First-principles data

According to HSE, GdVO<sub>4</sub> (gadolinium vanadium oxide) [I4<sub>1</sub>/amd, no. 141] has a net moment of 1.2 μB/atom.
According to rVV10, intermetallic Co<sub>2</sub>Cu<sub>2</sub>Al (110) [Imm2, no. 44] (8.3-Å-thick slab) has a net moment of 0.5 μB/atom.
At the LDA level, intermetallic FeCoNi (11-20) [P3m1, no. 156] (3.7-Å-thick slab) shows a net moment of 1.7 μB/atom.
According to GGA-PBEsol, Ti<sub>2</sub>NbVO<sub>8</sub> (titanium niobium vanadium oxide) [C222, no. 21] has a net moment of 0.2 μB/atom.
At the PBE+rVV10L level, Fe<sub>2</sub>PBr [P4mm, no. 99] shows a net moment of 1.1 μB/atom.
At the PW91 level, the (10-11) surface of CoAl4 [R-3m] (7.3 Å film) shows a net moment of 0.1 μB/atom.
At the GGA-PBE level, B20 MnSi (001) (6.8-Å-thick slab) shows a net moment of 0.9 μB/atom.
According to r²SCAN, the (0001) surface of C40 VSi2 [P6422] (6.4 Å film) has a net moment of 0.4 μB/atom.
At the r²SCAN level, intermetallic Ti<sub>2</sub>FeCo [P4/mmm, no. 123] (remark: doubtful) shows a net moment of 0.2 μB/atom.
At the GGA-PBEsol level, the (100) surface of Co2InSb [P21] (9.9 Å film) shows a net moment of 0.4 μB/atom.
According to GGA-PBE, a (001) film of Cr (roughly 10 Å in thickness, outermost Cr sites occupied by Ni) (remark: doubtful) has a net moment of 0.0 μB/atom.
At the LDA level, L10 CoNi (110) (10.3-Å-thick slab) shows a net moment of 1.2 μB/atom.
At the LDA level, NiAs-type CrTe (11-20) [P6<sub>3</sub>/mmc, no. 194] (8.1-Å-thick slab) shows a net moment of 1.7 μB/atom.
At the GGA-PBEsol level, the (001) surface of Co [Fm-3m] (19.0 Å film) shows a net moment of 1.7 μB/atom.
At the GGA-PBEsol level, intermetallic CoCuAl<sub>2</sub> (110) [P4/mmm, no. 123] (8.1-Å-thick slab) (remark: doubtful) shows a net moment of 0.1 μB/atom.
At the GGA-PBE level, intermetallic Be<sub>2</sub>MnCo (110) [Fm-3m, no. 225] (3.7-Å-thick slab) shows a net moment of 1.0 μB/atom.